tetragonal Y2Ga2Ge2N in I4/mmm by DFT (PBEsol) → ΔH_f -0.59 eV/atom